Mo substituting for Cu at the (211) twin boundary in θ-CuAl2, one solute atom per 0.74 nm² / PBEsol (remark: not checked against measurements; may depend strongly on the coverage) / Δ(2γ_int) per solute atom in the Rice-Wang model, solute at its most stable site on either fracture surface (negative = embrittling): 0.12 eV
Cl-for-Sc substitution at the metastable form of the commensurate interface of Al3Sc(111) with N-terminated wurtzite-type AlN(000-1), one solute atom per 1.16 nm², matched at 4:13 surface cells, rotated by 13.9°, AlN strained by 3.2% and 3.2% / RPBE (remark: the same calculation in r2SCAN missed its lab check; an idealized interface, with no sites tried inside the AlN; the clean interface may be only metastable; the conductor would break within itself first; the fracture surfaces are metastable; includes a transfer of charge that parted faces wouldn't have) / Δ(2γ_int) per solute atom in the Rice-Wang model, solute on the AlN fracture surface (negative = embrittling): -0.51 eV
Bi at the Σ17 (530)[001] symmetric tilt grain boundary in bcc Mo, one solute atom per 0.87 nm² / PBEsol (remark: only its sign in r2SCAN was checked against measurements) / Δ(2γ_int) per solute atom in the Rice-Wang model, solute at its most stable site on either fracture surface (negative = embrittling): -3.22 eV
Al-doped coincidence interface between Ru(0001) and Ti(0001), one solute atom per 1.01 nm², matched at 16:13 surface cells, rotated by 13.9°, Ti strained by 2.2% and 2.2% / r2SCAN (remark: this method missed its lab check; an idealized interface, with no sites tried inside the Ti; the conductor would break within itself first) / Rice-Wang embrittlement energy per solute atom, signed negative for embrittlers and positive for cohesion enhancers, solute ending up on the Ru fracture surface: -0.73 eV / Δ(2γ_int), solute on the Ru fracture surface: -0.12 J m-2
Pd at the Σ13 (510)[001] STGB in fcc Cu, one solute atom per 0.98 nm² / PBEsol (remark: only its sign in r2SCAN was checked against measurements) / change in Griffith work of interfacial separation per solute atom (Rice-Wang, negative if embrittling), solute kept at the site where cleavage finds it: 0.44 eV
V-segregated Cu(111)/Ru(0001) coincidence interface, one solute atom per 0.72 nm², matched at 13:12 surface cells, rotated by 16.1°, Ru strained by -2.7% and -2.7% / r2SCAN (remark: this method missed its lab check; an idealized interface, with no sites tried inside the Ru; the conductor would break within itself first) / Rice-Wang embrittlement energy per solute atom, signed negative for embrittlers and positive for cohesion enhancers, solute ending up on the Cu fracture surface: 0.92 eV / Δ(2γ_int), solute on the Cu fracture surface: 0.20 J m-2
B at the Σ19 (116)[1-10] symmetric tilt grain boundary in bcc W, one solute atom per 0.62 nm² / RPBE (remark: only its sign in r2SCAN was checked against measurements) / change in Griffith work of interfacial separation per solute atom (Rice-Wang, negative if embrittling), solute kept at the site where cleavage finds it: 0.29 eV
Ru substituting for Si at the coincidence interface of Si-terminated CoSi2(111) with two sheets of graphene, one solute atom per 1.10 nm², matched at 3:7 surface cells, rotated by 10.9°, graphene strained by 0.1% and 0.1% / r2SCAN+rVV10 (remark: the same calculation in r2SCAN missed its lab check; an idealized interface, with no sites tried inside the graphene) / Δ(2γ_int) per solute atom in the Rice-Wang model, solute on the CoSi2 fracture surface (negative = embrittling): -0.03 eV / change in interfacial work of separation ΔW_sep per area, solute on the CoSi2 side after fracture: 0.00 J m-2